DFT results

formula & space group & system & theory & remark & result \\
\hline
Pb$_3$BiNiNb$_3$O$_{13}$ & P1, #1 & element: O & r²SCAN, initial state alone & - & site-averaged O 1s BE (initial-state approximation) 527.89 eV; site-to-site spread (max − min) of O 1s binding energies in the initial-state approximation 1.55 eV \\
Li$_2$Mn$_2$N$_3$ & C2/m, #12 & (31$\bar{1}$)-oriented surface & r2SCAN & - & work function 3.79 eV \\
Li2Si2O5 & Ccc2 & - & r2SCAN & - & bulk modulus B 83 GPa \\
CsSb2O6 & Fd-3m & (100) surface & r²SCAN+rVV10 & - & surface energy γ 0.79 J m⁻² \\
Ag$_2$ZnSiO$_4$ & I$\bar{4}$, #82 & - & HSE06 & - & electron density-of-states effective mass (HSE06) 0.36 mₑ; electron Fermi-surface complexity factor calculated with the HSE06 hybrid functional 1; m$_e$* (HSE06, lightest direction) 0.36 mₑ; m$_e$* (HSE06, heaviest direction) 0.39 mₑ; assured electron complexity factor (HSE06) 1; assured conduction-band density of states effective mass at the HSE06 level 0.36 mₑ \\
HgTe & Pnnm & - & r²SCAN+rVV10 & - & magnetization M 0.00 μB per atom \\
Zn$_3$NF$_3$ & Pm$\bar{3}$m, #221 & - & DD-r²SCANH with spin-orbit coupling & - & DD-r²SCANH direct–fundamental gap difference E$_g$,dir − E$_g$ 1.55 eV \\
Pb$_3$Lu$_2$O$_6$ & R$\bar{3}$c, #167 & - & r2SCAN & - & heat of formation -2.25 eV/atom \\
CdAl$_2$O$_4$ & R$\bar{3}$, #148 & - & r²SCAN, quasi-harmonic to first order & - & direction-averaged linear expansion coefficient α$_L$(300 K) computed with the r2SCAN functional 0.3 10⁻⁶/K; mean linear CTE (300–1000 K, r2SCAN) 1.7 10⁻⁶/K; thermodynamic Gruneisen parameter γ$_{th}$ at T = 300 K from the r2SCAN meta-GGA 0.05; (∂P/∂T)_V at 300 K (r2SCAN) 0.12 MPa/K \\
NiAs-type MnSe & P63/mmc & - & r2SCAN & - & maximum atomic magnetic moment μ$_{max}$ 4.33 μB; magnetic polarization J 0.00 T; energy of the lowest non-ferromagnetic order relative to the ferromagnetic state -179 meV per magnetic atom \\
AgHg$_2$GaSCl$_3$ & P$\bar{1}$, #2 & (1$\bar{1}$0)-oriented surface & r2SCAN & perhaps lowered by a distortion & surface energy γ 0.21 J m⁻² \\
Fe$_2$Al$_3$Si & Fd$\bar{3}$m, #227 & (100)-oriented surface & r2SCAN & - & surface energy γ 1.69 J m⁻² \\